- lithium-doped Cu2O with a dopant concentration of 10^19.6 cm⁻³, annealed at 900 °C after growth at 990 °C, an anion share of 0.45 and a hydrogen partial pressure of 10^0 bar: VASP (PBEsol with hybrid band edges) (remark: hydrogen from H2 or its compound with the anion, whichever gives it the lower chemical potential) acceptor level above the valence band maximum 0.145 eV, compensating charge density (log10 of the value in cm⁻³) 19.37, decimal logarithm of the solubility in atoms per cubic centimetre 21.20, supersaturation (μ − μ_sat) -0.402 eV